When an O-vacancy–2H complex near the interface of a HfO$_2$ overlayer on Ge(001) (0.4 Å into amorphous HfO$_2$ from interface 1, the upper Ge(001) face against HfO$_2$) is calculated with HSE06 (remark: one site in one model; the passivant doesn't stay bonded at the defect; not checked against measurements), the binding energy (positive if bound) relative to 2 separate atoms of interstitial H 1.4 Å into the amorphous HfO2 (Fermi level at the VBM of Ge) is -0.37 eV and the binding energy (positive if bound) relative to 2 separate atoms of interstitial H 1.4 Å into the amorphous HfO2 (Fermi level at mid-gap of Ge) is -0.37 eV.